## near-interface P_Si in SiO2/4H-SiC (polar faces), interface 1 (SiO2 on the silicon face, (0001), of 4H-SiC), 3.2 Å into the 4H-SiC
r2SCAN meta-GGA results
remark: one site in one model; shallow levels aren't counted
most stable charge state from the VBM to the CBM of 4H-SiC: 1 e